## Co-Ni-Cu compound Co$_{3}$Ni$_{2}$Cu$_{2}$ (R3m, no. 160), P = 9 GPa
GGA-PBEsol results
V/N: 10.2 Å³/atom